Simulation summary

Li2TlSb (space group Fm-3m); HSE06 hybrid DFT; calculated energy gap 0.48 eV
monoclinic Br6Hg3Te2Zr (space group P2_1/c); r2SCAN+rVV10; heat of formation -0.92 eV/atom
orthorhombic CaCl2O4 (space group Ccce); r2SCAN+rVV10; wavenumber of the lowest optical phonon at the Γ point 125 cm⁻¹; ω_max(Γ) with LO–TO splitting 891 cm⁻¹
orthorhombic potassium platinum arsenide K2PtAs2 (space group Cmcm); r2SCAN+rVV10; theoretical density 5.28 g/cm^3; decomposition energy ΔE_d (compound minus competing phases) 174 meV/atom; cohesive energy (E_coh) 3.24 eV/atom; DOS at the Fermi level 0.69 per eV per atom
Ta2AuC (space group P63/mmc); r2SCAN meta-GGA; plasma energy ħω_p (r2SCAN) 5.49 eV; line resistivity at 8 nm linewidth and 300 K (square cross-section, r2SCAN) 28.8 μΩ-cm; phonon-limited resistivity at 77 K from the Ziman formula (r2SCAN) 3.39 μΩ-cm; phonon-limited TCR at 300 K 0.38 % per K; τ_Drude (300 K, r2SCAN) 8.2 fs; maximum-to-minimum directional resistivity ratio from the r²SCAN functional 1.2
cubic intermetallic Ta2ReRu (space group Fm-3m); GGA-PBEsol; phonon-limited TCR at 300 K 0.36 % per K
tetragonal intermetallic Ni2Cu2Al (space group I4/mmm); r2SCAN meta-GGA; theoretical density 7.97 g/cm^3; cohesive energy (E_coh) 4.40 eV/atom; DOS at the Fermi level 0.447 per eV per atom
BiSc2O2 (space group I4/mmm); r2SCAN+rVV10; calculated energy gap 0.00 eV